Calculated properties

DFT (r2SCAN) gives PdZr2S4 (No. 8) a formation energy per atom of -1.5 eV/atom.
r2SCAN+rVV10 predicts that Sr4P3 (I-43d) has an unscreened free-electron (Drude) plasma energy of 1.65 eV, an energy of the lowest-lying plasmon of 1.38 eV, a width of the transparency window above the plasmon of 0.00 eV, a solar absorptivity of the opaque material of 72 %, a daylight transmission at 10 nm thickness of 89 % and a mean imaginary dielectric constant ε₂ due to interband transitions at wavelengths of 800 to 2500 nm of 6.6.
r2SCAN+U+rVV10 predicts that KAg2MnCl6 (No. 1) has a magnetic moment of 0.4 μB/atom.
DFT (r2SCAN) gives Y2AgIn (No. 123) a spectral width of the indefinite-permittivity range of 0.00 eV and a mean imaginary dielectric constant ε₂ due to interband transitions at wavelengths of 800 to 2500 nm of 23.
DFT (r2SCAN) predicts that Ba2Cu5Zn5 (No. 47) has a 450 nm reflectance of 58 %, a 550 nm reflectance of 61 %, a 633 nm reflectance of 71 % and a 650 nm reflectance of 72 %.
r2SCAN+U gives Fe9O10 (No. 2) a bulk modulus K of 165 GPa.
DFT (r2SCAN) gives MgAg3Zn2 (No. 123) a V/N of 16 Å3/atom.
DFT (r2SCAN) gives K3GaO3 (No. 12) an energy separation between the two highest valence bands of 0.01 eV.